DFT results

Co₃Cu₄Al₇ (P4/mmm); r²SCAN; formation energy -0.38 eV/atom
Ga₄Se₃S (Pmc2₁), nanosheet, 1-layer-thick film; LDA (remark: doubtful: it includes the strain energy of another functional's geometry); formation energy -0.55 eV/atom
Y₄PtCu₃ (Pmm2); GGA-PBEsol; formation energy -0.51 eV/atom
LaMnSbO6 (P312); vdW-DF-cx (remark: doubtful: it includes the strain energy of another functional's geometry); formation energy -2.22 eV/atom
AlGaBi₂V₄O₁₆ (P1); WC (remark: doubtful: it includes the strain energy of another functional's geometry); formation energy -2.20 eV/atom
Ta₃Mo (C2/m); r²SCAN; formation energy -0.10 eV/atom
Mg₂AlGa₃O₈ (R-3m); r²SCAN; formation energy -2.63 eV/atom
Cs3KAc4Cl16 (R-3m); PET-MAD-S 1.6 (machine-learned potential); formation energy -2.57 eV/atom
Pt3Si (Pnma); BEEF-vdW (remark: doubtful: it includes the strain energy of another functional's geometry); formation energy -0.48 eV/atom; vs experiment: Pt3Si (phase not stated): formation enthalpy = -211 kJ/mol (298 K)
RhAsP (P2₁/c); MACE-MPA-0 (machine-learned potential); formation energy -0.59 eV/atom
Mn₅Ir (P-62m); OFR2 (remark: doubtful: it includes the strain energy of another functional's geometry); formation energy -0.03 eV/atom
VNi₅ (C2/m); HSE (remark: doubtful: it includes the strain energy of another functional's geometry); formation energy 0.01 eV/atom
CoRh₂Se₃S (R-3m); GGA-PBEsol; formation energy -0.42 eV/atom
Sr₃NBi (P6₃/mmc); PBEsol+D3(BJ) (remark: doubtful: it includes the strain energy of another functional's geometry); formation energy -1.19 eV/atom
Ru₃Pt₂Ag (Cm); HSE (remark: doubtful: it includes the strain energy of another functional's geometry); formation energy 0.21 eV/atom
SrNiSn₂Pb (Imm2); PET-OMat-S (machine-learned potential); formation energy -0.36 eV/atom